First-principles data

optB88-vdW//rev-vdW-DF2 run on dissociation of adsorbed CH₃CH into adsorbed CH₂CH and H on Ru(101̄1) (remark: the same calculation in rev-vdW-DF2 missed its lab check) finished: forward activation barrier from the adsorbed reactant = 0.43 eV
RPBE//rev-vdW-DF2 run on reaction Al(Me-amd)(C2H5)2* → Al(C2H5)2* + Me-amd* on Al-terminated RuAl(100), Me-amd: N,N'-dimethylacetamidinate finished: forward activation barrier from the adsorbed reactant = 0.38 eV, ETS − E(gas-phase reactant) = 0.45 eV
rev-vdW-DF2 run on the reaction cyclo[CH2CH2CH2CH2CH2CH]* → cyclo[CH2CH2CH2CH2CHCH]* + H* on Cu(111) (remark: this method missed its lab check) finished: forward activation barrier from the adsorbed reactant = 0.82 eV
rev-vdW-DF2 run on splitting of Mo(CO)₂* into co-products Mo(CO)* and CO* on the (111) face of molybdenum (remark: this method missed its lab check; the saddle has no imaginary mode on a rigid slab) finished: forward activation barrier from the adsorbed reactant = 0.39 eV